cadmium dichloride, neutral Cl vacancy (VCl) in a sheet, periodic cell with 36 atoms by DFT (PBEsol) -> vertical distance between the top and bottom atoms 3.026 Å, average outward breathing displacement of the defect's nearest neighbours -0.065 Å, largest host-atom relaxation distance 0.172 Å
trigonal strontium cadmium tin hydride (SrCdSnH2) (space group P3m1), (11-20) surface plane, 14.2-Å-thick slab by DFT-LDA -> IP 4.34 eV
2H-WTe2 (space group P63/mmc), sheet, 3 layers by rev-vdW-DF2 -> electron affinity (EA) 3.92 eV
PbCdTe2 (space group R-3m), neutral Pb-on-Cd antisite, 28-atom cell by DFT (PBE) -> density of states within about 0.4 eV of the Fermi energy 0.131 states/eV per atom
(100)-oriented anti-Ruddlesden-Popper Ca4P2O surface, 11.3-Å-thick slab by DFT (PBE) -> surface energy 0.88 J m-2
trigonal PtSeTe (space group P3m1), neutral Se vacancy (VSe), 27-atom simulation cell, with respect to the elemental phases by rev-vdW-DF2 -> ΔE_f 1.89 eV
(11-20)-oriented AlB2-type zirconium boride surface, 7.8-Å-thick slab by r2SCAN meta-GGA -> calculated band gap 0.00 eV
(010)-oriented monoclinic SnGe2N4 surface (space group P2_1/m), 4.8-Å-thick slab by r2SCAN meta-GGA -> ⟨d_NN⟩ 1.829 Å, separation of the film's two opposite outermost atomic planes 3.916 Å, minimum distance between any two atoms 1.726 Å
GeSnO4 (space group P21/c), (001) surface, 10.3 Å film by HSE06@PBE -> calculated smallest direct gap 2.685 eV
zinc monoselenide, (11-20)-oriented slab, ca. 8 Å thick, outermost selenium exchanged for tellurium by HSE06 hybrid DFT -> IP 6.17 eV
trigonal lead aluminum hafnium oxide (PbAl2HfO6) (space group P-3m1), (11-20) surface plane, 3.5-Å-thick slab by DFT (PBE) -> ⟨d_NN⟩ 1.906 Å, separation of the film's two opposite outermost atomic planes 2.294 Å, minimum distance between any two atoms 1.746 Å
monoclinic cadmium lead oxide (CdPbO2) (space group P2_1/m) by DFT (PBE) (remark: doubtful: it includes the strain energy of another functional's geometry) -> formation enthalpy -0.94 eV per atom
monoclinic Rb2NaAgTi2O6 (space group C2) by DFT (PBEsol) -> formation enthalpy -2.27 eV per atom
monoclinic Sn4Si3Ge5 (space group Cm) by PBE+D3(BJ) -> atomic volume 26.1 Å³ per atom
triclinic gallium aluminum sulfide (GaAlS3) (space group P-1), neutral Ga vacancy (VGa), periodic cell with 30 atoms by PBE+D4 -> total magnetization of the cell 1 μ_B, largest local magnetic moment (spin contribution) 0.510 μ_B
Si6CGe5 (space group Cm), Al substituting for Si (site 3 of 6), 1 in 18 by DFT (PBE) (remark: doubtful: it includes the strain energy of another functional's geometry) -> substitution energy E_sub 0.26 eV
rhombohedral sodium lithium niobium oxide (NaLiNb2O6) (space group R3), neutral interstitial Nb (Nb(i)), 40-atom simulation cell, with respect to the elemental phases by AM05 (remark: doubtful: it includes the strain energy of another functional's geometry) -> ΔE_f 2.41 eV
TaTe2 (space group P63/mmc), sheet, 2 layers by PBE+D3(BJ) -> cleavage energy 0.69 J m-2
trigonal potassium sodium chloride (K2NaCl3) (space group P-3m1), neutral interstitial K (K(i)), biaxially strained by -1.2% in the (0001) plane ({111} in cubic notation), cell of 24 atoms, elemental reference states by PBE+D3(BJ) (remark: doubtful: it includes the strain energy of another functional's geometry) -> ΔE_f 1.77 eV
(10-10)-oriented hcp aluminium surface (space group P6_3/mmc), 12.3-Å-thick slab by r2SCAN meta-GGA -> work function Φ 4.09 eV [experimental value: Al (fcc, Fm-3m): work function 4.2 eV (photoelectric)]
tetragonal Li2Mg3As2S (space group P4/mmm), Si replacing As (SiAs), 1/8 substitution by DFT (PBE) -> lattice parameter a 3.852 Å, c lattice constant 9.815 Å, average distance from the impurity site to the 9 nearest atoms 2.765 Å, change in average atomic volume 0.162 %
PtNiSi2 (space group Pmc21), neutral Pt-on-Ni antisite, 32-atom cell, from the pure elements by PET-OMat-S (machine-learned potential) -> ΔE_f -0.29 eV
Mg6AlSn (space group P-6m2), Cd substituting for Mg (site 2 of 2), 1 in 18 by DFT (PBE) -> substitution energy E_sub 0.04 eV
aluminium arsenide, (110)-oriented slab, ca. 14 Å thick, outermost arsenic exchanged for antimony by r2SCAN+D3(BJ) -> calculated smallest direct gap 1.249 eV